Relaxed structures from a DFT study of the ligand transfer Cl* + Al(CH3)3 → CH3* + AlCl(CH3)2, which hands CH3 to a top Ni atom (originally bonded to 5 Cl) on NiCl2(10-14)

They can include metastable forms and reference structures, such as a clean host or a free molecule. Learned potentials proposed many of the starting structures, and made any amorphous part.

A slab (AlC3Cl48H9Ni24, net moment 48 μB), relaxed in r2SCAN+rVV10 with the first 18 atoms held:
85
Lattice="12.4831 0 0 -4.6805 11.5724 0 0 0 25" pbc="T T F"
Cl 9.55 1.821 6
Cl 6.689 3.749 6
Cl 3.828 5.678 6
Cl 0.968 7.607 6
Cl -1.893 9.536 6
Cl 7.73 11.464 6
Cl 4.924 1.132 6.312
Cl 2.064 3.06 6.312
Cl -0.797 4.989 6.312
Cl 8.825 6.918 6.312
Cl 5.965 8.847 6.312
Cl 3.104 10.775 6.312
Ni 7.295 1.563 6.384
Ni 4.435 3.492 6.384
Ni 1.574 5.42 6.384
Ni -1.287 7.349 6.384
Ni 8.336 9.278 6.384
Ni 5.475 11.207 6.384
Cl 2.524 0.646 8.74
Ni 4.873 1.051 8.711
Cl 7.23 1.46 8.702
Ni 2.003 2.974 8.713
Cl 4.367 3.387 8.7
Ni -0.87 4.895 8.729
Cl 1.493 5.309 8.7
Ni 8.763 6.817 8.736
Cl -1.365 7.235 8.705
Cl 3.553 8.368 8.745
Ni 5.907 8.755 8.717
Cl 8.263 9.164 8.703
Cl 0.698 10.293 8.747
Ni 3.049 10.695 8.713
Cl 5.407 11.1 8.7
Cl -0.35 2.57 8.754
Cl 9.269 4.493 8.782
Cl 6.417 6.427 8.769
Cl 0.145 0.16 11.127
Ni 2.496 0.587 11.124
Cl 4.833 0.978 11.1
Ni -0.39 2.504 11.145
Cl 1.967 2.905 11.095
Cl -0.905 4.82 11.122
Cl 3.989 5.978 11.137
Cl 8.717 6.751 11.133
Ni 3.499 8.297 11.131
Cl 5.854 8.701 11.109
Ni 0.648 10.223 11.133
Cl 3.001 10.625 11.109
Cl 9.744 2.069 11.193
Ni 9.215 4.404 11.196
Ni 6.362 6.357 11.167
Cl 1.137 7.889 11.15
Cl -1.708 9.814 11.155
Cl 6.858 4.033 11.254
H 6.067 11.204 12.989
Ni 0.12 0.081 13.433
Ni 3.892 5.851 13.449
Cl 2.451 0.494 13.548
Cl -0.364 2.379 13.547
Ni 1.046 7.777 13.467
Cl 3.416 8.22 13.549
Ni -1.775 9.707 13.473
Cl 0.585 10.136 13.548
Ni 9.689 1.905 13.559
Cl 9.174 4.282 13.578
Cl 6.248 6.337 13.557
Cl 4.435 3.657 13.703
Ni 6.754 4.002 13.676
Cl 7.259 1.622 13.75
Cl 1.638 5.599 13.838
C 10.226 0.029 13.891
Cl -1.207 7.524 13.862
Cl 8.434 9.478 13.851
H 4.77 10.846 14.051
H 6.177 11.558 14.796
H 4.787 1.086 16.039
Al 7.216 1.824 16.076
H 9.805 2.137 16.121
Cl 6.844 4.031 16.058
H 9.367 0.506 16.646
H 1.125 11.323 16.58
C 5.653 0.831 16.656
C 9.056 1.552 16.672
H 5.389 1.051 17.694
H 9.142 1.89 17.711

A slab (AlC3Cl48H9Ni24, net moment 48 μB), relaxed in r2SCAN+rVV10 with the first 18 atoms held:
85
Lattice="12.4831 0 0 -4.6805 11.5724 0 0 0 25" pbc="T T F"
Cl 9.55 1.821 6
Cl 6.689 3.749 6
Cl 3.828 5.678 6
Cl 0.968 7.607 6
Cl -1.893 9.536 6
Cl 7.73 11.464 6
Cl 4.924 1.132 6.312
Cl 2.064 3.06 6.312
Cl -0.797 4.989 6.312
Cl 8.825 6.918 6.312
Cl 5.965 8.847 6.312
Cl 3.104 10.775 6.312
Ni 7.295 1.563 6.384
Ni 4.435 3.492 6.384
Ni 1.574 5.42 6.384
Ni -1.287 7.349 6.384
Ni 8.336 9.278 6.384
Ni 5.475 11.207 6.384
Cl 2.529 0.641 8.742
Ni 4.875 1.051 8.71
Cl 7.227 1.465 8.701
Ni 2.004 2.975 8.713
Cl 4.362 3.39 8.7
Ni -0.868 4.895 8.73
Cl 1.489 5.315 8.701
Ni 8.765 6.816 8.736
Cl -1.366 7.239 8.704
Cl 3.56 8.363 8.745
Ni 5.909 8.753 8.717
Cl 8.26 9.164 8.703
Cl 0.706 10.289 8.747
Ni 3.052 10.694 8.713
Cl 5.404 11.102 8.7
Cl -0.345 2.568 8.754
Cl 9.276 4.491 8.781
Cl 6.422 6.42 8.771
Cl 0.149 0.158 11.133
Ni 2.501 0.587 11.123
Cl 4.838 0.977 11.098
Ni -0.387 2.505 11.146
Cl 1.969 2.904 11.095
Cl -0.903 4.821 11.124
Cl 3.994 5.974 11.138
Cl 8.722 6.749 11.133
Ni 3.503 8.294 11.131
Cl 5.857 8.699 11.108
Ni 0.654 10.222 11.131
Cl 3.006 10.624 11.108
Cl 9.749 2.066 11.194
Ni 9.219 4.401 11.195
Ni 6.367 6.356 11.168
Cl 1.141 7.888 11.151
Cl -1.703 9.813 11.158
Cl 6.864 4.031 11.253
H 6.076 11.205 13.003
Ni 0.123 0.078 13.439
Ni 3.898 5.851 13.45
Cl 2.459 0.493 13.546
Ni 1.056 7.774 13.468
Cl 3.422 8.219 13.548
Ni -1.771 9.707 13.476
Cl 0.591 10.135 13.547
Ni 9.692 1.901 13.56
Cl -0.358 2.377 13.55
Cl 9.176 4.274 13.579
Cl 6.256 6.336 13.557
Cl 7.261 1.614 13.747
Cl 4.443 3.657 13.701
Ni 6.758 3.996 13.675
Cl 1.645 5.598 13.848
C 10.229 0.028 13.903
Cl -1.198 7.524 13.858
Cl 8.44 9.476 13.865
H 4.772 10.844 14.056
H 6.172 11.558 14.813
H 4.761 1.103 16.012
Al 7.199 1.811 16.074
H 9.785 2.108 16.147
Cl 6.849 4.022 16.056
C 5.619 0.833 16.634
H 1.077 11.324 16.554
H 9.336 0.473 16.65
C 9.03 1.521 16.687
H 5.351 1.052 17.671
H 9.11 1.844 17.731
